Compound, Symmetry, System, Method, Result
SrVB4, P6/mmm, -, PBEsol+DMFT, largest lasting moment of a d shell in the paramagnet 0.163 μB; largest instantaneous moment of a d shell 1.772 μB; mass enhancement of the quasiparticles 1.112
Ti2Ag2CoCuAl2, P-4m2, on the lattice of Ti2Rh2CoCuAl2, PBEsol+DMFT, largest lasting moment of a d shell in the paramagnet 0.361 μB; largest instantaneous moment of a d shell 1.648 μB; mass enhancement of the quasiparticles 1.353
Ag2CuF4, Cmce, -, PBEsol+DMFT, largest lasting moment of a d shell in the paramagnet 0.938 μB; largest instantaneous moment of a d shell 0.981 μB
Co2PtCu, P4mm, -, PBEsol+DMFT, largest lasting moment of a d shell in the paramagnet 1.206 μB; largest instantaneous moment of a d shell 1.738 μB; mass enhancement of the quasiparticles 2.855
Ni4AgSe8, F-43m, +2.4% uniaxial strain along [111], PBEsol+DMFT, largest lasting moment of a d shell in the paramagnet 0.118 μB; largest instantaneous moment of a d shell 1.101 μB; mass enhancement of the quasiparticles 1.155
InCo5S8, C2/m, -, PBEsol+DMFT, largest lasting moment of a d shell in the paramagnet 0.146 μB; largest instantaneous moment of a d shell 1.338 μB; mass enhancement of the quasiparticles 1.224
Ta2Ti3C2N3, P3m1, -, PBEsol+DMFT, largest lasting moment of a d shell in the paramagnet 0.214 μB; largest instantaneous moment of a d shell 1.449 μB; mass enhancement of the quasiparticles 1.161
Co2Ag, I4/mmm, -, PBEsol+DMFT, largest lasting moment of a d shell in the paramagnet 1.066 μB; largest instantaneous moment of a d shell 1.683 μB; mass enhancement of the quasiparticles 3.254
Ti6Si2BC, C2/m, -1% biaxial strain in the (001) plane, PBEsol+DMFT, largest lasting moment of a d shell in the paramagnet 0.114 μB; largest instantaneous moment of a d shell 1.603 μB; mass enhancement of the quasiparticles 1.142
Al4ZrNbO10, Amm2, -, PBEsol+DMFT, largest lasting moment of a d shell in the paramagnet 0.838 μB; largest instantaneous moment of a d shell 1.498 μB
NbAg4, R-3m, -, PBEsol+DMFT, largest lasting moment of a d shell in the paramagnet 0.141 μB; largest instantaneous moment of a d shell 1.781 μB; mass enhancement of the quasiparticles 1.089
FePt3Cd2, P4/mmm, on the lattice of FePt3Zn2, PBEsol+DMFT, largest lasting moment of a d shell in the paramagnet 2.728 μB; largest instantaneous moment of a d shell 2.878 μB
Sr3MnN3, P63/m, +1% biaxial strain in the (0001) plane, PBEsol+DMFT, largest lasting moment of a d shell in the paramagnet 1.726 μB; largest instantaneous moment of a d shell 2.304 μB; mass enhancement of the quasiparticles 3.028
BaMnSb2, P4/nmm, on the lattice of SrMnSb2, PBEsol+DMFT, largest lasting moment of a d shell in the paramagnet 4.652 μB; largest instantaneous moment of a d shell 4.692 μB
V2TiReS8, Pmm2, -, PBEsol+DMFT, largest lasting moment of a d shell in the paramagnet 0.658 μB; largest instantaneous moment of a d shell 1.835 μB; mass enhancement of the quasiparticles 1.546
Ba2RuFeO6, Fm-3m, -0.75% uniaxial strain along [111], PBEsol+DMFT, largest lasting moment of a d shell in the paramagnet 4.625 μB; largest instantaneous moment of a d shell 4.662 μB
Mn2GeBr6, P-31m, P-31m order with 33% unlike pairs, PBEsol+DMFT, largest lasting moment of a d shell in the paramagnet 4.876 μB; largest instantaneous moment of a d shell 4.888 μB
CoAg, P3m1, -, PBEsol+DMFT, largest lasting moment of a d shell in the paramagnet 1.072 μB; largest instantaneous moment of a d shell 1.705 μB; mass enhancement of the quasiparticles 2.795
V2Se3Te, P-6m2, -, PBEsol+DMFT, largest lasting moment of a d shell in the paramagnet 0.759 μB; largest instantaneous moment of a d shell 2.003 μB; mass enhancement of the quasiparticles 1.671
CaNbS3, Pm-3m, -, PBEsol+DMFT, largest lasting moment of a d shell in the paramagnet 0.097 μB; largest instantaneous moment of a d shell 1.700 μB; mass enhancement of the quasiparticles 1.113
RuFeCoGa, P4/nmm, -, PBEsol+DMFT, largest lasting moment of a d shell in the paramagnet 2.544 μB; largest instantaneous moment of a d shell 2.774 μB
CuCo5, Cmmm, +2.25% biaxial strain in the (100) plane, PBEsol+DMFT, largest lasting moment of a d shell in the paramagnet 1.260 μB; largest instantaneous moment of a d shell 1.738 μB; mass enhancement of the quasiparticles 3.095
Nb2WHfO8, Cmmm, -, PBEsol+DMFT, largest lasting moment of a d shell in the paramagnet 0.239 μB; largest instantaneous moment of a d shell 1.440 μB; mass enhancement of the quasiparticles 1.130
Zr4TiN5, R-3m, -, PBEsol+DMFT, largest lasting moment of a d shell in the paramagnet 0.094 μB; largest instantaneous moment of a d shell 1.411 μB; mass enhancement of the quasiparticles 1.054
Ti6RhCu, I4/mmm, -, PBEsol+DMFT, largest lasting moment of a d shell in the paramagnet 0.160 μB; largest instantaneous moment of a d shell 1.670 μB; mass enhancement of the quasiparticles 1.196
NbCoNiAl, P-43m, -, PBEsol+DMFT, largest lasting moment of a d shell in the paramagnet 0.755 μB; largest instantaneous moment of a d shell 1.718 μB; mass enhancement of the quasiparticles 1.776
Sr2Ti2O5, Pmmm, -, PBEsol+DMFT, largest lasting moment of a d shell in the paramagnet 0.314 μB; largest instantaneous moment of a d shell 1.309 μB; mass enhancement of the quasiparticles 1.502
D019 Fe3Ge, P63/mmc, -, PBEsol+DMFT, largest lasting moment of a d shell in the paramagnet 1.325 μB; largest instantaneous moment of a d shell 2.112 μB; mass enhancement of the quasiparticles 3.321
Fe2AlS2, I4/mmm, on the lattice of Fe2TlS2, PBEsol+DMFT, largest lasting moment of a d shell in the paramagnet 0.226 μB; largest instantaneous moment of a d shell 1.827 μB; mass enhancement of the quasiparticles 1.351
Mo2Si, P-31m, +0.75% biaxial strain in the (0001) plane, PBEsol+DMFT, largest lasting moment of a d shell in the paramagnet 0.033 μB; largest instantaneous moment of a d shell 1.762 μB; mass enhancement of the quasiparticles 1.110
Hf3TiIr6, Amm2, -, PBEsol+DMFT, largest lasting moment of a d shell in the paramagnet 0.061 μB; largest instantaneous moment of a d shell 1.537 μB; mass enhancement of the quasiparticles 1.015
MnFe6Al5, Cmmm, -, PBEsol+DMFT, largest lasting moment of a d shell in the paramagnet 2.331 μB; largest instantaneous moment of a d shell 2.799 μB